Simulation summary

formula & system & functional & remark & result \\
\hline
clean TiN(100) & Cl atom (in Cl4W; bonded to W, and to Ti of the surface; one of 4 alike) of reacted WCl6 (split into Cl4W (on N and Ti) and 2 × Cl (on Ti)), adsorption density 0.86 nm⁻² & r2SCAN on r2SCAN+rVV10 geometries & other products may be lower & Bader charge of Cl (ground state) -0.62 e; Bader charge of Cl (with the core hole, counting its charge) -0.05 e; adsorbate's gain of Bader electrons with the core hole (which overstates the charge transfer) 0.73; range of the initial-state Cl 2p3/2 shifts over the like atoms (highest less lowest) 0.39 eV \\
Hf substituting for one Ni atom in the outermost layer of the ferromagnetic Ni(111) surface & - & RPBE on rescaled rev-vdW-DF2 geometries & the same calculation in rev-vdW-DF2 missed its lab check on pure metals & substitution energy (Hf taken from solid Hf, Ni returned to ferromagnetic solid Ni) -1.37 eV; segregation energy (from the like site 4.0 Å deep, negative if this site is favored) -0.29 eV \\
Si(110) with adsorbed H covering the rest of the surface & band of the Si-H stretch of SiH bonded to three Si (4 modes per cell) at the reacting site after the step BCl3(g) → BCl2* + Cl* (at two bonded surface atoms (bare Si and bare Si)), simulation cell of 1.3 nm² & DFT-PBEsol & the product may have lower forms & harmonic wavenumber (intensity-weighted mean) 2107 cm-1 \\
hydroxylated α-Al2O3(0001) slab carrying 15.3 bridging OH groups per square nanometre & reaction O-H* + (O)2SiH2* → (O)3SiH* + H2 (later ligand exchange; following O-H* + SiH2Cl2 → O-SiH2Cl* + HCl and then O-H* + O-SiH2Cl* → (O)2SiH2* + HCl; the grafted Si is bonded to two O of the surface), simulation cell of area 1.37 nm² & transition-state theory on HSE06-D3(BJ)//r2SCAN+rVV10 & r2SCAN+rVV10 missed its lab check on barriers & log10 of the rate constant of crossing the barrier in s⁻¹ (100 °C) -3.5; log10 of the rate constant of crossing the barrier in s⁻¹ (200 °C) -0.1; log10 of the rate constant of crossing the barrier in s⁻¹ (300 °C) 2.1; log10 of the rate constant of crossing the barrier in s⁻¹ (400 °C) 3.6 \\
zinc blende GaAs & S-on-As substitution, lowest-energy configuration for each charge state & DD-r2SCAN & - & relaxation volume (charge +1, Fermi level at the valence band top) -1.9 Å³; relaxation volume (charge +1, Fermi level at the conduction band bottom) 16.4 Å³; slope of the formation energy with tensile biaxial strain in the (001) plane (charge +1, Fermi level at the valence band top) 10 meV/%; slope of the formation energy with tensile strain under uniaxial stress along [110] (charge +1, Fermi level at the valence band top) 5 meV/% \\
aqueous-phase complexation reaction Mo(OH)4(H2O)2 + C4H6O6 ⇌ Mo(C4H3O6)(OH)(H2O)2 + 3 H2O & ligand, in any protonation state: L-tartrate & ωB97M-V/SMD//B3LYP-D4 with no outer waters & not checked against measurements, and ωB97M-V/SMD's mean absolute error on binding constants is 9.3 log units & log10 of the equilibrium constant at 25 °C 12.0; standard Gibbs energy of reaction at 25 °C -68.7 kJ/mol \\
HCHO* → CH2* + O* on Ir(111) already carrying 2.9 × 10¹⁴ PF3/cm² & A = 1.03 nm² & optB88-vdW//rev-vdW-DF2 & the same calculation in rev-vdW-DF2 missed its lab check on clean surfaces' barriers; an adsorbed state may be short-lived & reverse activation barrier from the separately adsorbed products 1.09 eV \\
amorphous oxide of In and Zn in the atomic ratio 1:5 & O atom (of those within 4 Å) whose 1s level changes most at an O vacancy holding one H (charge +1) & LAK ΔSCF on r2SCAN geometries & not checked against measurements; a learned potential made the glass; some sites include a lasting rearrangement of the glass & scatter (1σ) of the core-level O 1s binding-energy shift (over 19 sites) 0.37 eV \\
Sn diffusion along the coincidence interface between Cu (111) and Ti (0001) & 4:3 interface supercell, azimuthal rotation 30°, misfit strain of -0.6% and -0.6% taken up by Ti & RPBE & the same calculation in r2SCAN missed its lab check; an idealized interface; may depend on the cell's width & activation energy including any defect formation (along [-101]) 1.00 eV; activation energy including any defect formation (along [1-21]) 1.00 eV; activation energy in the easiest direction minus the bulk's -0.45 eV; activation energy in the easiest direction minus the bulk's, plus the segregation energy -0.73 eV \\
amorphous Ga-Zn oxide (Ga:Zn = 1:1) & O atom (bonded to 1 Ga and 3 Zn; 1.93 Å from the defect) at an O vacancy (charge +2; the missing O was bonded to 1 Ga and 2 Zn; nearest metals Zn at 1.9 Å, Ga at 2.4 Å, Zn at 2.4 Å, Ga at 2.7 Å and Zn at 2.8 Å) & DFT-r2SCAN & such values missed their lab check; a learned potential made the glass & quadrupole coupling C_Q of ¹⁷O 2.33 MHz; field-gradient asymmetry η 0.43 \\
reaction Ni(dmap)2* → Ni(dmap)* + dmap* on Al-terminated Ni2Al3(10-11) & dmap: 1-dimethylamino-2-propoxide & rev-vdW-DF2 & - & Ni-O distance in the transition state (breaking bond) 2.79 Å; magnitude of the transition state's imaginary frequency (rigid slab) 98 cm-1; zero-point correction to the forward barrier -0.04 eV \\
2H-AlN & Ir-on-Al substitution, N↑ − N↓ equivalent to 2 μB at q = 0 and 3 μB at q = -1 & DFT-r2SCAN & such energies were too low in their lab check & vertical emission energy if radiative (electron capture at charge 0) 1.28 eV; vertical photoionization energy (electron release from charge -1) 3.10 eV; vertical emission energy if radiative (hole capture at charge -1) 1.81 eV; vertical photoionization energy (hole release from charge 0) 3.62 eV \\
parallel bilayer of CdI2-type ZnBr2 on PtSe2 sliding from AbC AbC to AbC BcA stacking & stacking notation starts at the bottom, capitals mark anions, common in-plane lattice imposed on the layers & optB86b-vdW & not checked against measurements & lattice constant 3.719 Å; change in the electrostatic potential step (vacuum above minus below) -64.6 mV; switchable 2D polarization (half the magnitude of the change in the vertical dipole per area) 0.286 pC/m \\
Pb-substituted 4H-SiC (P63mc, dopant concentration 7.6×10²⁰ cm⁻³, 1.56% of C positions) & neutral dopant in a periodic supercell, hexagonal site with 4 Si neighbors, undoped r2SCAN lattice parameters, 3m site symmetry, without SOC & LAK on r2SCAN geometries & not checked against measurements; another form is close in energy, and other methods may prefer it & number of free carriers per dopant in the host's bands 0.00 \\
near-interfacial As-centered dangling bond (back-bond atoms: 2 Ga) in Al2O3-covered, As-terminated GaAs(001) & 0.7 Å into the GaAs from interface 1, the upper As-terminated (001) face of GaAs against Al2O3, total charge +1, reaction: As-H → bare As + H in a nearby bond & DFT-r2SCAN & one path at one site in one model; a route with other bond changes is lower; the bonds that change differ from those named; not checked against measurements & forward barrier 1.48 eV; reverse barrier 0.62 eV \\
one Pb atom on free-standing monolayer 1T-PtSe2 with two Se vacancies, one in each face and as close as they can be & - & r2SCAN+rVV10 & this method missed its lab check; may not be converged & binding energy (at its deepest site, against the free atom, positive if bound) 4.17 eV; energy relative to the free atom (at the transition state for passing through) -2.86 eV; energy relative to bulk Pb (at its deepest site) -1.07 eV; energy relative to bulk Pb (at the transition state for passing through) 0.24 eV; energy relative to an adatom on the pristine sheet (at its deepest site) -2.63 eV; energy relative to an adatom on the pristine sheet (at the transition state for passing through) -1.32 eV \\
hexagonal BN & Be-on-B substitution next to a B antisite on the N site, at the measured lattice, charge 0, spin 1/2, about Cs symmetry, nucleus: B with 2 N at 1.41 to 1.47 Å and 1 B at 1.59 Å, 1.59 Å from the atom with the most spin, mean of 2 alike & DFT-HSE06 & in a test radical the isotropic part was over 25% off the all-electron value & principal ¹¹B hyperfine value (smallest in size) -15.8 MHz; principal ¹¹B hyperfine value (middle in size) -24.9 MHz; principal ¹¹B hyperfine value (largest in size) -27.0 MHz; core-polarization part of the isotropic ¹¹B hyperfine coupling -1.93 MHz \\
amorphous mixed oxide of indium, gallium and zinc in the atomic proportions 2:1:3 & Ga atom (bonded to 4 O at 1.83 to 1.87 Å) (the lower in coupling of 2 such), pristine, quenched model 4 & LAK on r2SCAN geometries & such values missed their lab check; a learned potential made the glass & quadrupole coupling C_Q of ⁷¹Ga 5.2 MHz \\
a-SiO2 surface at a coverage of 4.1 OH/nm² & band of the O-H stretch of hydrogen-bonded OH bonded to Si (the highest in wavenumber of 3 such; one mode per cell) at the reacting site after the step O-H* + SiMe3(NC4H8) → O-SiMe2(NC4H8)* + CH4, simulation cell of 1.5 nm² & r2SCAN+rVV10 & one small patch, and a learned potential made the glass; the product may have lower forms & mean length of the stretching bonds 0.982 Å; Cartesian force constant between the bond's two atoms (along the bond) 39.7 eV/Å²; hydrogen-bond length from H to O 1.76 Å \\
Ge_Al at the Σ5 (310)[001] STGB of CsCl-type RhAl & one segregated atom for every 0.84 nm² of boundary & DFT-r2SCAN & not checked against measurements & Rice-Wang change in the work of separation per solute atom (negative if embrittling) (solute at its most stable site on either fracture surface) -0.96 eV; change in the work of separation per area (solute at its most stable site on either fracture surface) -0.18 J/m²; free-surface segregation energy from a substitutional site in bulk RhAl (negative if bound) (solute at its most stable site on either fracture surface) -1.70 eV \\
Al2O3 on (0001)-oriented Al0.25Ga0.75N & Ga atom (bonded to 1 O at 1.88 Å, 2 N at 1.91 Å and 1 F at 1.92 Å; bonded to the added F; 0.8 Å into the Al0.25Ga0.75N from the interface at the Ga face (0001) of Al0.25Ga0.75N) at an N vacancy with added F (charge 0; 0.6 Å into the Al0.25Ga0.75N from the interface at the Ga face (0001) of Al0.25Ga0.75N) in a stack & r2SCAN ΔSCF on HSE06 geometries & atoms' shifts narrowly missed their lab check; one small model of the interface; the glass has partly ordered & core-level Ga 2p binding-energy shift (relative to the mean line inside the Al0.25Ga0.75N without the defect) 1.11 eV \\
amorphous In-Ga-Zn oxide (In:Ga:Zn = 1:2:1) & Ga atom (with a share of the trapped electrons; neighbours O at 1.87, 1.88 and 1.91 Å; nearest metal Ga at 2.70 Å; 1.58 Å from the defect) at an O vacancy (charge 0; the missing O was bonded to 1 In and 2 Ga; nearest metals Ga at 1.5 Å, Ga at 1.6 Å, In at 2.3 Å, Zn at 2.9 Å and Zn at 2.9 Å) & HSE06 ΔSCF on r2SCAN geometries & not checked against measurements; a learned potential made the glass & core-level Ga 2p binding-energy shift (relative to its element's mean in the defect-free film) -0.68 eV \\
surface step Ti(CH3)* + H* → Ti* + CH4* on Ti5Si3(0001) terminated by both Si and Ti & - & harmonic transition-state theory on rev-vdW-DF2 & this method missed its lab check on barriers; the program warned about an electronic state; the saddle is only one stage's, and another may be higher; DFT didn't follow the whole path & log10 of the forward rate constant in s⁻¹ (200 °C, per site at unit coverages) -4.4; log10 of the forward rate constant in s⁻¹ (300 °C, per site at unit coverages) -1.3; log10 of the forward rate constant in s⁻¹ (400 °C, per site at unit coverages) 0.9; log10 of the backward rate constant in s⁻¹ (300 °C, per site at unit coverages) 9.9 \\
Ge(100)-(2×1) with the dangling bond of each dimer atom saturated by H & gain peak (mostly the antisymmetric C-H stretch of CH3 bonded to N; the higher in wavenumber of 2 such) in the infrared difference spectrum (after less before, reacting groups only, field normal to the surface, 20 cm-1 line width) of the step Ge-H* + Hf(NMe2)4 → Ge-Hf(NMe2)3* + HNMe2, simulation cell of 1.3 nm² & r2SCAN+rVV10 & not checked against measurements; the product may have lower forms & infrared intensity gained (per cell, as that of one line of the same height) 4.9 km/mol \\